Calculated properties

Formula & Case & Theory & Remark & Result \\
\hline
short-circuited capacitor of orthorhombic Pca2_1 Hf₀.₅Zr₀.₅O₂(001) with HfN(001) electrodes & 8 cation planes thick, ordered alloy, rock-salt HfN strained to fit the film, abrupt single-domain model, polarization counted from cubic fluorite, at the interface that the polarization points away from & r2SCAN+rVV10 & not checked against measurements; the film became distorted at an interface; the film reconstructed here & interlayer spacing between the last cation layer of the film and the first electrode layer 2.78 Å; interface-plane rumpling on the electrode side 0.22 Å; σ_Bader (electrode half next to the interface) 1.98 e/nm²; mean Bader charge q_Bader of the film's outermost O -1.37 e; maximum height of the film's O atoms above its outermost cation plane 0.76 Å \\
shorted capacitor of wurtzite Al₀.₆₇Sc₀.₃₃N (0001) between a platinum (111) bottom electrode and a tungsten (110) top electrode & 8 cation planes thick, ordered alloy with zigzag chains of the rarer cation, fcc Pt and bcc W strained to fit the film, abrupt single-domain model, polarized toward the top interface, at the interface that the polarization points toward & r2SCAN+rVV10 & not checked against measurements; an electrode reconstructed & interlayer spacing between the last cation layer of the film and the first electrode layer 2.61 Å; interface-plane rumpling on the electrode side 0.40 Å; σ_Bader (electrode half next to the interface) -3.66 e/nm²; mean Bader charge q_Bader of the film's outermost N -2.21 e; maximum height of the film's N atoms above its outermost cation plane -0.26 Å \\